{"formula": "the gas-phase oxidative addition Mo(C6H6)(CO)2 + CH4 → MoH(C6H6)(CH3)(CO)2", "xc": "ωB97M-V//ωB97X-D3(BJ)", "remark": "this method missed its lab check on transition metals' reaction enthalpies; the path may end in a higher isomer of the product", "molar reaction enthalpy ΔrH at T = 298 K [kJ mol⁻¹]": -16.0, "molar Gibbs energy change on reaction at 100 °C and a pressure of 1 bar [kJ mol⁻¹]": 35.2, "molar Gibbs energy change on reaction at 200 °C and a pressure of 1 bar [kJ mol⁻¹]": 48.8, "molar Gibbs energy change on reaction at 300 °C and a pressure of 1 bar [kJ mol⁻¹]": 62.1, "molar Gibbs energy change on reaction at 400 °C and a pressure of 1 bar [kJ mol⁻¹]": 75.2}
{"formula": "the gas-phase addition CrO2Cl2 + BCl3 → CrO(BCl2O)Cl3", "xc": "ωB97M-V//ωB97X-D3(BJ)", "remark": "not checked against measurements", "molar reaction enthalpy ΔrH at T = 298 K [kJ mol⁻¹]": 57.2, "molar Gibbs energy change on reaction at 100 °C and a pressure of 1 bar [kJ mol⁻¹]": 116.6, "molar Gibbs energy change on reaction at 200 °C and a pressure of 1 bar [kJ mol⁻¹]": 133.6, "molar Gibbs energy change on reaction at 300 °C and a pressure of 1 bar [kJ mol⁻¹]": 150.6, "molar Gibbs energy change on reaction at 400 °C and a pressure of 1 bar [kJ mol⁻¹]": 167.6}
{"formula": "vapor-phase oxidative addition (OA) step Ir(CH2CHCH2)(CO)3 + HI → IrH(CH2CHCH2)I(CO)3", "xc": "r²SCAN-D4//ωB97X-D3(BJ)", "remark": "the same calculation in ωB97M-V missed its lab check on transition metals' reaction enthalpies; the path may end in a higher isomer of the product", "molar reaction enthalpy ΔrH at T = 298 K [kJ mol⁻¹]": -58.6}
{"formula": "gas-phase protolysis TaH2Cp2(OH) + H2O → TaHCp2(OH)2 + H2", "xc": "r²SCAN-D4//ωB97X-D3(BJ)", "remark": "the same calculation in ωB97M-V missed its lab check on transition metals' reaction enthalpies", "molar reaction enthalpy ΔrH at T = 298 K [kJ mol⁻¹]": -60.6}
{"formula": "gas-phase oxidative insertion of Rh(acac) into SiHCl3 to give RhH(SiCl3)(acac)", "case": "acac: acetylacetonate", "xc": "PW6B95-D3(BJ)//ωB97X-D3(BJ)", "remark": "the same calculation in ωB97M-V missed its lab check on transition metals' reaction enthalpies; a ground state's spin is unsure; the bond is only partly broken in the product", "molar reaction enthalpy ΔrH at T = 298 K [kJ mol⁻¹]": -207.7}
{"formula": "gas-phase ligand exchange Rh(hfac)(CO)2 + SiH2I2 → RhI(CO)2 + SiH2IOC(CF3)(CHC(CF3)(O))", "case": "hfac: hexafluoroacetylacetonate", "xc": "PBE0-D3(BJ)//ωB97X-D3(BJ)", "remark": "not checked against measurements", "molar reaction enthalpy ΔrH at T = 298 K [kJ mol⁻¹]": 74.0}
{"formula": "gas-phase silylation reaction Sb(N(CH3)2)3 + SiH4 → Sb(N(CH3)2)2(SiH3) + HN(CH3)2", "xc": "ωB97M-V//ωB97X-D3(BJ)", "remark": "not checked against measurements", "molar reaction enthalpy ΔrH at T = 298 K [kJ mol⁻¹]": 5.3, "molar Gibbs energy change on reaction at 100 °C and a pressure of 1 bar [kJ mol⁻¹]": -11.4, "molar Gibbs energy change on reaction at 200 °C and a pressure of 1 bar [kJ mol⁻¹]": -15.9, "molar Gibbs energy change on reaction at 300 °C and a pressure of 1 bar [kJ mol⁻¹]": -20.5, "molar Gibbs energy change on reaction at 400 °C and a pressure of 1 bar [kJ mol⁻¹]": -25.1}
{"formula": "gas-phase protolytic ligand exchange SiH2(N(CH3)2)(NH2) + NH3 → SiH(N(CH3)2)(NH2)2 + H2", "xc": "PW6B95-D3(BJ)//ωB97X-D3(BJ)", "molar reaction enthalpy ΔrH at T = 298 K [kJ mol⁻¹]": -59.4}
{"formula": "gas-phase reaction Rh(Me-amd)(CO)2 + GeH4 → RhH(Me-amd)(GeH3)(CO)2", "case": "Me-amd: N,N'-dimethylacetamidinate", "xc": "PW6B95-D3(BJ)//ωB97X-D3(BJ)", "remark": "the same calculation in ωB97M-V missed its lab check on transition metals' reaction enthalpies", "molar reaction enthalpy ΔrH at T = 298 K [kJ mol⁻¹]": -5.9}
{"formula": "the gas-phase ligand exchange VOCl3 + SiH3N(CH3)2 → VO(N(CH3)2)Cl2 + SiH3Cl", "xc": "ωB97M-V//ωB97X-D3(BJ)", "remark": "not checked against measurements", "molar reaction enthalpy ΔrH at T = 298 K [kJ mol⁻¹]": -62.7, "molar Gibbs energy change on reaction at 100 °C and a pressure of 1 bar [kJ mol⁻¹]": -59.0, "molar Gibbs energy change on reaction at 200 °C and a pressure of 1 bar [kJ mol⁻¹]": -57.8, "molar Gibbs energy change on reaction at 300 °C and a pressure of 1 bar [kJ mol⁻¹]": -56.5, "molar Gibbs energy change on reaction at 400 °C and a pressure of 1 bar [kJ mol⁻¹]": -55.2}
{"formula": "gas-phase reaction between Sb(N(CH3)2)3 and Si2H6 that forms SbH(N(CH3)2)2 and CH3N(CH3)SiH2SiH3", "xc": "ωB97M-V//ωB97X-D3(BJ)", "remark": "not checked against measurements", "molar reaction enthalpy ΔrH at T = 298 K [kJ mol⁻¹]": -26.5, "molar Gibbs energy change on reaction at 100 °C and a pressure of 1 bar [kJ mol⁻¹]": -38.7, "molar Gibbs energy change on reaction at 200 °C and a pressure of 1 bar [kJ mol⁻¹]": -41.7, "molar Gibbs energy change on reaction at 300 °C and a pressure of 1 bar [kJ mol⁻¹]": -44.6, "molar Gibbs energy change on reaction at 400 °C and a pressure of 1 bar [kJ mol⁻¹]": -47.5}
{"formula": "gas-phase reaction RuCp2 + Si(OCH3)(OSiH3)3 → Ru(CH3O)Cp + Si(OSiH3)3(cyclo[CHCHCHCHCH])", "case": "second reactant: a molecular model of a methoxy group; surface modeled: silica", "xc": "r²SCAN-D4//ωB97X-D3(BJ)", "remark": "not checked against measurements", "molar reaction enthalpy ΔrH at T = 298 K [kJ mol⁻¹]": 324.2}
{"formula": "metathesis reaction Co(CH2CHCH2)(CO)3 + SiH2I2 → CoI(CO)3 + SiH2ICH2CHCH2 in the gas phase", "xc": "ωB97M-V//ωB97X-D3(BJ)", "remark": "not checked against measurements", "molar reaction enthalpy ΔrH at T = 298 K [kJ mol⁻¹]": -41.9, "molar Gibbs energy change on reaction at 100 °C and a pressure of 1 bar [kJ mol⁻¹]": -62.2, "molar Gibbs energy change on reaction at 200 °C and a pressure of 1 bar [kJ mol⁻¹]": -66.7, "molar Gibbs energy change on reaction at 300 °C and a pressure of 1 bar [kJ mol⁻¹]": -71.2, "molar Gibbs energy change on reaction at 400 °C and a pressure of 1 bar [kJ mol⁻¹]": -75.6}
{"formula": "protonolysis reaction SnCl2(g) + CH3SH(g) → Sn(CH3S)Cl(g) + HCl(g)", "xc": "PBE0-D3(BJ)//ωB97X-D3(BJ)", "molar reaction enthalpy ΔrH at T = 298 K [kJ mol⁻¹]": 29.6}
{"formula": "metathesis reaction MoH(O)2I + SiH4 → MoH2(O)2 + SiH3I in the gas phase", "xc": "PBE0-D3(BJ)//ωB97X-D3(BJ)", "remark": "not checked against measurements", "molar reaction enthalpy ΔrH at T = 298 K [kJ mol⁻¹]": 73.7}
{"formula": "the gas-phase abstraction RuF5 + GeH3 → RuF4 + GeH3F", "xc": "CCSD(T)//ωB97X-D3(BJ)", "remark": "the same calculation in ωB97M-V missed its lab check on transition metals' reaction enthalpies", "molar reaction enthalpy ΔrH at T = 298 K [kJ mol⁻¹]": -298.0}
{"formula": "the gas-phase silylation YCl3 + Si2Cl6 → Y(SiCl3)Cl2 + SiCl4", "xc": "PW6B95-D3(BJ)//ωB97X-D3(BJ)", "remark": "not checked against measurements; a species has a lower isomer; an atom bridges the metal and another atom in the product", "molar reaction enthalpy ΔrH at T = 298 K [kJ mol⁻¹]": 54.4}
{"formula": "gas-phase abstraction Sc(Me-amd)Cp2 + CH3 → Sc(CH3NC(CH3)NCH2)Cp2 + CH4", "case": "Me-amd: N,N'-dimethylacetamidinate", "xc": "PW6B95-D3(BJ)//ωB97X-D3(BJ)", "remark": "the same calculation in ωB97M-V missed its lab check on transition metals' reaction enthalpies", "molar reaction enthalpy ΔrH at T = 298 K [kJ mol⁻¹]": -92.5}
{"formula": "gas-phase protolysis Ni(EtCp)2 + N2H4 → Ni(NH2NH)(EtCp) + EtCpH", "case": "EtCpH: 1-ethylcyclopentadiene", "xc": "PW6B95-D3(BJ)//ωB97X-D3(BJ)", "remark": "the same calculation in ωB97M-V missed its lab check on transition metals' reaction enthalpies", "molar reaction enthalpy ΔrH at T = 298 K [kJ mol⁻¹]": 108.7}
{"formula": "protonolysis reaction Nb(OH)3Cl2(g) + H2O(g) → Nb(OH)4Cl(g) + HCl(g)", "xc": "PBE0-D3(BJ)//ωB97X-D3(BJ)", "remark": "the same calculation in ωB97M-V missed its lab check on transition metals' reaction enthalpies", "molar reaction enthalpy ΔrH at T = 298 K [kJ mol⁻¹]": 16.0}
{"formula": "protonolysis reaction SiH2I2(g) + CH3C(O)OH(g) → SiH2IOC(CH3)(O)(g) + HI(g)", "xc": "r²SCAN-D4//ωB97X-D3(BJ)", "molar reaction enthalpy ΔrH at T = 298 K [kJ mol⁻¹]": -8.6}
{"formula": "metathesis reaction GaH(C2H5)2 + SiH4 → GaH2(C2H5) + SiH3CH2CH3 in the gas phase", "xc": "PBE0-D3(BJ)//ωB97X-D3(BJ)", "remark": "not checked against measurements", "molar reaction enthalpy ΔrH at T = 298 K [kJ mol⁻¹]": -12.8}
{"formula": "gas-phase reaction of TaI5 with HN(CH3)2 to form Ta(N(CH3)2)I4 by proton transfer and HI elimination", "xc": "PBE0-D3(BJ)//ωB97X-D3(BJ)", "remark": "the same calculation in ωB97M-V missed its lab check on transition metals' reaction enthalpies", "molar reaction enthalpy ΔrH at T = 298 K [kJ mol⁻¹]": -7.2}
{"formula": "gas-phase protolysis Ru(Me-amd)2(CO)2 + (CH3)2NNH2 → Ru(CH3N(CH3)NH)(Me-amd)(CO)2 + HMe-amd", "case": "HMe-amd: N,N'-dimethylacetamidine, Me-amd: N,N'-dimethylacetamidinate", "xc": "PW6B95-D3(BJ)//ωB97X-D3(BJ)", "remark": "the same calculation in ωB97M-V missed its lab check on transition metals' reaction enthalpies", "molar reaction enthalpy ΔrH at T = 298 K [kJ mol⁻¹]": 50.0}